First-principles data

W3Mo5 (Cmm2), +1.2% uniaxial strain along [100]; EAM (force field); atomic volume: 15.8 Å³ per atom
TiSnBa2O6 (P4/mmm), 8 GPa; rigid-ion Morse (force field); atomic volume: 12.8 Å³ per atom
TiZr2HfO8 (Pmm2); MACE-MPA-0 (machine-learned potential); atomic volume: 11.3 Å³ per atom
WTl2Cl6 (Fm-3m); revPBE; atomic volume: 31.9 Å³ per atom